First-principles data

## clean c-TaN(100) with a distorted structure, surface Ta atom (bonded to 5 N, and to Ru of the adsorbate; level with the adsorbate-free surface's top heavy atom) beside intact adsorbed Ru(EtCp)2, adsorbate coverage of 0.65 per nm²
RPBE ΔSCF on r2SCAN+rVV10 geometries results
remark: its lab check passed, but had no case like this; the thin slab distorts; the surface is metastable, as it has a lower form; a lower magnetic state wasn't used; partly dissociated, with a bond stretched by over 18%; the slab is probably too thin, so it may be 0.4 eV off; a bond of the surface opens
Ta 4f7/2 binding energy shift relative to the substrate peak: -0.16 eV